DFT results

[optB88-vdW] IO3 in P-1: computed band-gap energy = 1.71 eV
[DD-r2SCANH with spin-orbit coupling] HgCd3S4 in P-43m: computed band-gap energy = 1.97 eV
[HSE06 with spin-orbit coupling] ordered Sn0.75Ge0.25Te in R3m: computed band-gap energy = 0.18 eV
[r2SCAN+rVV10] AlCuHg2Te4 in I-42m: computed band-gap energy = 0.47 eV